Simulation summary

GaPtPd2 in Fmmm by DFT (r2SCAN) -> Fermi-level DOS including spin-orbit effects 0.57 per eV per atom
Ta4Nb2In3C3 in C2/c by DFT (r2SCAN) -> Fermi-level DOS including spin-orbit effects 0.42 per eV per atom
Zn2Au in Cmcm by DFT (r2SCAN) -> Fermi-level DOS including spin-orbit effects 0.23 per eV per atom
Mg5LaSb4 in P-3m1 by r2SCAN+rVV10 -> Fermi-level DOS including spin-orbit effects 0.25 per eV per atom
Pt2Nb3Ti4 in P-3m1 by DFT (r2SCAN) -> Fermi-level DOS including spin-orbit effects 0.56 per eV per atom, E_coh (SOC) 5.86 eV per atom
ZnPt2Rh in P4/mmm by DFT (r2SCAN) -> Fermi-level DOS including spin-orbit effects 0.60 per eV per atom, E_coh (SOC) 4.54 eV per atom
BiAu5Ba6 in Immm by DFT (r2SCAN) -> Fermi-level DOS including spin-orbit effects 0.71 per eV per atom
Sn2GaCa2 in P4/mbm by DFT (r2SCAN) -> Fermi-level DOS including spin-orbit effects 0.44 per eV per atom
Rh4SnSb in Cmcm by DFT (r2SCAN) -> Fermi-level DOS including spin-orbit effects 0.70 per eV per atom
Au2Mg3Ba in P6/mmm by DFT (r2SCAN) -> Fermi-level DOS including spin-orbit effects 0.49 per eV per atom
AuCoMg2N in P4/mmm by DFT (r2SCAN) -> Fermi-level DOS including spin-orbit effects 0.26 per eV per atom
Ir2TiHfY in I-4m2 by DFT (r2SCAN) -> Fermi-level DOS including spin-orbit effects 0.85 per eV per atom, E_coh (SOC) 6.39 eV per atom
La6CoPtIn2 in P-1 by DFT (r2SCAN) -> Fermi-level DOS including spin-orbit effects 0.77 per eV per atom
ZnIr3 in C2/m by DFT (r2SCAN) -> Fermi-level DOS including spin-orbit effects 0.72 per eV per atom, E_coh (SOC) 5.25 eV per atom
AuCu2Ca2 in C2/m by DFT (r2SCAN) -> Fermi-level DOS including spin-orbit effects 0.42 per eV per atom
Ti4AuS8 in F-43m by DFT (r2SCAN) -> Fermi-level DOS including spin-orbit effects 0.51 per eV per atom